Calculated properties

r2SCAN+rVV10 run on tetragonal CuCs2HCl6 [P42/mnm] finished: calculated density = 3.40 g/cc, signed distance to the hull of all other phases (positive above) = 11 meV per atom, cohesive energy per atom = 2.97 eV/atom
r2SCAN+rVV10 run on GeF2 [P212121] finished: calculated density = 4.02 g/cc, signed distance to the hull of all other phases (positive above) = 21 meV per atom, cohesive energy per atom = 4.15 eV/atom [measured: density = 3.64 g/cm³ (orthorhombic, 298 K), cohesive energy = 4.19 eV per atom (heats of formation)]
r2SCAN run on α-MoB2 [P6/mmm] finished: calculated density = 7.45 g/cc, signed distance to the hull of all other phases (positive above) = 178 meV per atom, cohesive energy per atom = 6.28 eV/atom, electronic density of states at the Fermi level N(E_F) = 0.49 per eV per atom [measured: density = 7.99 g/cm³ (hexagonal, theoretical density), cohesive energy = 6.55 eV per atom (hexagonal, atomization energy from thermochemical data at 298 K)]
r2SCAN run on Fe3Si [Fm-3m] finished: calculated density = 7.31 g/cc, cohesive energy per atom = 4.87 eV/atom, electronic density of states at the Fermi level N(E_F) = 0.69 per eV per atom [measured: density = 7.25 g/cm³ (D0_3, from lattice parameters)]